{"compound": "alpha-quartz SiO2", "space_group": "P3221", "system": "S on O's site next to interstitial H, charge 0, spin 1/2, about C1 symmetry, nucleus: Si with 3 O at 1.60 to 1.61 Å and 1 S at 2.08 Å, 2.91 Å from the atom with the most spin", "method": "HSE06", "remark": "this charge is never the stable one; the isotropic part lacks core polarization", "isotropic hyperfine constant a(²⁹Si) [MHz]": -7.87, "silicon-29 dipolar hyperfine coupling constant (A∥ − A_iso)/2 [MHz]": -1.75}
{"compound": "Si", "system": "substitutional Sb atom paired with a substitutional Se atom, charge 0, spin 1/2, about C3v symmetry, nucleus: Si with 4 Si at 2.35 to 2.36 Å, 3.86 Å from the atom with the most spin, mean of 3 alike", "method": "PBEsol on HSE06 geometries", "remark": "probably depends on the cell's size; the isotropic part lacks core polarization", "isotropic hyperfine constant a(²⁹Si) [MHz]": -11.1, "silicon-29 dipolar hyperfine coupling constant (A∥ − A_iso)/2 [MHz]": -0.60}
{"compound": "4H-SiC", "system": "Al substituting for Si paired with Be substituting for Si, 4H polytype, charge 0, spin 1/2, on the hexagonal site of Si and the quasi-cubic site of Si, about Cs symmetry, nucleus: Si with 4 C at 1.87 to 1.91 Å, 1.87 Å from the atom with the most spin, mean of 2 alike", "method": "DD-PBE0 on HSE06 geometries", "remark": "the ground state is unsure; may be spin-contaminated; the isotropic part lacks core polarization", "isotropic hyperfine constant a(²⁹Si) [MHz]": 17.4, "silicon-29 dipolar hyperfine coupling constant (A∥ − A_iso)/2 [MHz]": -0.69}
{"compound": "sinoite (Si2N2O)", "system": "Mn substituting for Si, charge -1, spin 2, about C1 symmetry, nucleus: Si with 1 O at 1.64 Å and 3 N at 1.67 to 1.74 Å, 3.13 Å from the atom with the most spin", "method": "PBEsol on HSE06 geometries", "remark": "the isotropic part lacks core polarization", "isotropic hyperfine constant a(²⁹Si) [MHz]": -6.25, "silicon-29 dipolar hyperfine coupling constant (A∥ − A_iso)/2 [MHz]": -0.54}
{"compound": "HfSiO4", "space_group": "I4_1/amd, tetragonal", "system": "Si antisite on the Hf site paired with a Hf monovacancy, charge -1, spin 1/2, about C1 symmetry, nucleus: Si with 4 O at 1.61 to 1.70 Å, 1.7 Å from the atom with the most spin", "method": "PBEsol on HSE06 geometries", "remark": "the isotropic part lacks core polarization", "isotropic hyperfine constant a(²⁹Si) [MHz]": 26.8, "silicon-29 dipolar hyperfine coupling constant (A∥ − A_iso)/2 [MHz]": -0.68}
{"compound": "β-Si3N4", "space_group": "P6_3/m, hexagonal", "system": "Pd substituting for Si, charge +1, spin 1/2, about Cs symmetry, nucleus: Si with 4 N at 1.71 to 1.75 Å, 3.13 Å from the atom with the most spin", "method": "DD-PBE0 on HSE06 geometries", "remark": "the isotropic part lacks core polarization", "isotropic hyperfine constant a(²⁹Si) [MHz]": -5.53, "silicon-29 dipolar hyperfine coupling constant (A∥ − A_iso)/2 [MHz]": -1.42}
{"compound": "zinc-blende SiGe", "space_group": "F-43m", "system": "Ag on Si's site, an ordered alloy, charge +1, spin 1, about Cs symmetry, nucleus: Si with 4 Ge at 2.38 to 2.40 Å, 6.21 Å from the atom with the most spin, mean of 2 alike", "method": "HSE06", "remark": "the isotropic part lacks core polarization", "isotropic hyperfine constant a(²⁹Si) [MHz]": -2.17, "silicon-29 dipolar hyperfine coupling constant (A∥ − A_iso)/2 [MHz]": -2.07}
{"compound": "wurtzite GaN", "space_group": "P63mc", "system": "Si on Ga's site next to interstitial N, charge +1, spin 1/2, about Cs symmetry, nucleus: Si with 4 N at 1.69 to 1.78 Å, part of the defect, 2.61 Å from the atom with the most spin", "method": "PBEsol on HSE06 geometries", "remark": "the isotropic part lacks core polarization", "isotropic hyperfine constant a(²⁹Si) [MHz]": -102, "silicon-29 dipolar hyperfine coupling constant (A∥ − A_iso)/2 [MHz]": -8.36}